DFT results

PBEsol ΔSCF on r2SCAN geometries gives a substitutional niobium impurity at the zirconium site complexed with a substitutional yttrium impurity at the zirconium site (Nb_Zr–Y_Zr) in monoclinic ZrO2 (charge 0, atom: Nb with 7 O at 1.89 to 2.27 Å, part of the defect) (remark: such values missed their lab check, which had only other elements) a Nb 3d BE shift referenced to the niobium-on-zirconium defect with charge +1 of -0.25 eV.